DFT results

Calculations on Fe12Pd3Pt (space group Im-3m) with DFT-PBEsol yield an energy of mixing from Fe3Pt and Fe3Pd in the Pm-3m structure of -0.978 meV/atom, a shear modulus (Hill average) of 43.24 GPa, a Young's modulus (Hill average) of 120.8 GPa, a highest zone-centre vibration of the computed cell of 291.1 cm⁻¹ and a Poisson's ratio (Hill average) of 0.397.